Calculated properties

When HfZr2PdNi3Sb4 (space group No. 6) is calculated with BEEF-vdW (remark: doubtful: it includes the strain energy of another functional's geometry), the formation enthalpy is -0.5 eV/atom.
When Mo3VS2Se6 (space group No. 6) is calculated with mBEEF (remark: doubtful: it includes the strain energy of another functional's geometry), the formation enthalpy is -0.6 eV/atom.
When WPd3 (space group P4/mmm) is calculated with HSE06 (remark: doubtful: it includes the strain energy of another functional's geometry), the formation enthalpy is -0.1 eV/atom.
We ran r²SCAN+rVV10 on PtRhNiAl3 (space group No. 99) and found that its formation enthalpy is -0.9 eV/atom.
When NaAuS2 (space group No. 63) is calculated with HSE06, the formation enthalpy is -0.5 eV/atom.
When MoIr3 (space group No. 139) is calculated with PBEsol, the formation enthalpy is -0.2 eV/atom.
When In3LaAs2 (space group No. 164) is calculated with r²SCAN+D3(BJ), the formation enthalpy is -0.4 eV/atom.
When BaHfSb2O8 (space group C2/m) is calculated with r²SCAN, the formation enthalpy is -2.3 eV/atom.
We ran PET-MAD-S 1.6 (machine-learned potential) on SnGe5Se5Te (space group P3m1) and found that its formation enthalpy is -0.2 eV/atom.
We ran optB88-vdW on GaIn3P2Sb2 (space group Pm) (remark: doubtful: it includes the strain energy of another functional's geometry) and found that its formation enthalpy is -0.1 eV/atom.
When Y3Rh2Pt (space group No. 123) is calculated with r²SCAN, the formation enthalpy is -1.0 eV/atom.
We ran PET-OMAD-S (machine-learned potential) on In5Sn2 (space group No. 12) and found that its formation enthalpy is 0.0 eV/atom.
We ran r²SCAN+D4 on Cd3Hg3S2Te4 (space group No. 6) (remark: doubtful: it includes the strain energy of another functional's geometry) and found that its formation enthalpy is -0.4 eV/atom.
We ran r²SCAN on CdGa4Sb4Se (space group No. 160) and found that its formation enthalpy is -0.3 eV/atom.
When As2Sb2Se3Te3 (space group No. 44) is calculated with PET-OMat-S (machine-learned potential), the formation enthalpy is 0.0 eV/atom.
When Ba6MgCu (space group No. 139) is calculated with vdW-DF-cx (remark: doubtful: it includes the strain energy of another functional's geometry), the formation enthalpy is 0.1 eV/atom.